compound & symmetry & functional & result \\
\hline
Na$_7$(HPO$_4$)$_2$(PO$_4$) & #7 & r2SCAN meta-GGA & static dielectric constant 6 \\
SrCa$_7$Pd$_2$ & #12 & r2SCAN meta-GGA & density 2.74 g/cm³; energy above competing phases 31 meV/atom; cohesive energy 2.77 eV/atom; states at Fermi level 0.60 per eV per atom \\